First-principles data

| compound | space group | system | theory | ΔV/V [%] |
|---|---|---|---|---|
| hcp Cu | P6_3/mmc, #194 | under 3 GPa | GGA-PBEsol | -1.726 |
| SnBi2Sb2Te7 | P-3m1, #164 | under 1.5 GPa | PBE+D3(BJ) | -3.203 |
| Ba2YCu3O8 | P4/mmm, #123 | under 4 GPa | r²SCAN | -2.491 |
| GaB2N2As | P3m1, #156 | under 7.5 GPa | GGA-PBEsol | -3.631 |
| LaIr3Si2 | P6/mmm, #191 | under 7.5 GPa | r²SCAN | -3.247 |
| VHfZrNbO8 | I-4, #82 | under 6 GPa | r²SCAN | -2.913 |
| AgAsSe2 | R-3m, #166 | under 1.5 GPa | r²SCAN | -1.972 |
| BaSrZr2O6 | P4/mmm, #123 | under 3 GPa | r²SCAN | -1.734 |
| CoBC | P-6m2, #187 | under 6 GPa | GGA-PBE | -2.772 |
| PbZrO2Se | P4/mmm, #123 | under 2.5 GPa | GGA-PBEsol | -2.274 |
| Hf3Pt | P6_3/mmc, #194 | under 2.5 GPa | GGA-PBEsol | -1.631 |
| Bi2InGaO6 | P-6m2 | at 1.5 GPa | GGA-PBEsol | -0.986 |
| ZrTiO4 | P-4m2 | at 3 GPa | GGA-PBEsol | -1.599 |
| ZrC | P6_3/mmc, #194 | under 15 GPa | r²SCAN | -5.712 |
| Pb3C2Ge | P3m1, #156 | under 3 GPa | GGA-PBEsol | -4.262 |
| InGaO3 | I4/mcm | at 12 GPa | GGA-PBE | -7.025 |